Compound & System & Functional & Remark & Photon energy of vertical emission on hole capture at charge -2, if radiative [eV] & Optical ionization energy (vertical) for hole detrapping from charge -1 [eV] \\
\hline
monoclinic HfO$_{2}$ & Cu$_{Hf}$, total magnetic moment 2 μB for q = -1 and 1 μB for q = -2, metastable configuration at q = -1 & HISS & the host also self-traps holes; such values missed their lab check & 0.43 & 3.41 \\